r2SCAN ΔSCF on r2SCAN+rVV10 geometries predicts that a Mo atom (bonded to 2 O and 2 Cl, and to 2 O of the surface) of intact adsorbed MoO2Cl2 on clean β-Ga₂O₃(010) slab (coverage 0.73 × 10¹⁴ cm⁻²) (remark: not checked against measurements; the surface is metastable, as it has a lower form; at best metastable, as a reacted form is lower; less sure for a transition metal in a compound) has an initial-state part of the Mo 3d5/2 shift (relative to Mo bonded to 2 O and 2 Cl in gaseous MoO2Cl2) of 0.69 eV.